Q: What does r2SCAN + T-matrix and Boltzmann transport give for an interstitial Pt atom in 4H-SiC [P6_3mc, hexagonal] (4H polytype, defect charge 0, defect density 1e20 cm⁻³, T = 300 K, relaxation-time approx.) (remark: this method missed its lab check)?
A: The frequency below which phonons carry 50% of the heat is 4.4 THz and the phonon mean free path Λ corresponding to a normalized cumulative thermal conductivity of 50% is 82 nm.